Calculated properties

* Au5Cu (space group No. 189), using the Au5Ag cell parameters: HSEsol calculated band gap 0.00 eV
* Hg3SeSnTe3 (space group No. 123): PBEsol calculated band gap 0.00 eV
* C3CrSiTa (space group No. 156), using the TaMoSiC3 cell parameters: HISS calculated band gap 0.00 eV
* AlHfSe (space group No. 129), using the HfGaSe cell parameters: HSE06 calculated band gap 0.00 eV
* Cd2Hg4S3Se2Te (space group No. 1): HSE06 calculated band gap 0.63 eV
* AuCs3I2 (space group No. 71): HSE06 calculated band gap 3.79 eV
* Al3CuNiPt (space group No. 99): optB88-vdW calculated band gap 0.00 eV
* Sr4SnPbO8 (space group C2/m), on the lattice of Sr4TiSnO8: HSE06 calculated band gap 4.04 eV